DFT results

three-coordinated Si defect (2 × Si, 1 × O neighbors) near the interface of Si(001) with HfSiO4, 0.7 Å into the Si from interface 1, the upper (001) face of Si against HfSiO4, total charge 0, reaction: among the atoms of Si• + HCl, a step that breaks O-Hf and O-H and forms Si-H and Si-Cl
functional: DFT-HSE06
remark: one path at one site in one model; the start was held apart, and is no minimum; not checked against measurements
reaction energy (negative = exothermic): -0.79 eV

an O vacancy near the interface of SiO2 on Si0.75Ge0.25(001) strained to Si, 2.0 Å into the amorphous SiO2 from interface 1, total charge +1, reaction: among the atoms of Si-H-Si, a step that breaks Si-H and forms Si-Si and O-H
functional: DFT-HSE06
remark: one path at one site in one model; the products have a lower arrangement; not checked against measurements
reaction energy (negative = exothermic): 0.96 eV

O vacancy near the SiO2/Si0.5Ge0.5(001) interface, with Si0.5Ge0.5 strained to Si, 0.1 Å into the amorphous SiO2 from interface 1, total charge +1, reaction: among the atoms of Si-H-Si, a step that breaks Si-H and forms Si-Si and O-H
functional: HISS
remark: one path at one site in one model; not checked against measurements
reaction energy (negative = exothermic): 0.85 eV

a Ga dangling bond (backed by three N) near the interface of SiO2 on the polar faces of Al0.25Ga0.75N, 0.6 Å into the Al0.25Ga0.75N from interface 1, the metal face, (0001), of Al0.25Ga0.75N against SiO2, total charge 0, reaction: among the atoms of Ga• + H2S, a step that breaks Ga-O and S-H and forms Al-S, Ga-O and O-H
functional: HISS
remark: one path at one site in one model; not checked against measurements
reaction energy (negative = exothermic): -0.08 eV

ordinary near-interfacial Si-Si bond in atomistic model 2 of SiO2 on a Si(001) substrate, 1.9 Å into the Si from interface 1, total charge 0, reaction: Si-Si + NH3 → Si-NH2 + H-Si
functional: DFT-HSE06
remark: one path at one site in one model; an end point may not be fully relaxed; the path dips below its start; not checked against measurements
reaction energy (negative = exothermic): -0.12 eV

Ga dangling bond with two As and one O back-bond near the Al2O3/Ga-terminated GaAs(001) interface, 0.8 Å into the GaAs from interface 1, the upper cation-terminated (001) face of GaAs against Al2O3, total charge 0, reaction: among the atoms of Ga-H + HF, a step that breaks Ga-H, Al-O, Al-O, O-Al and F-H and forms Ga-O, O-Al, O-Al, Al-F, Al-F, Al-O, Al-O and H-H
functional: DFT-HSE06
remark: one path at one site in one model; the start was held apart, and is no minimum; the products have a lower arrangement; not checked against measurements
reaction energy (negative = exothermic): -1.22 eV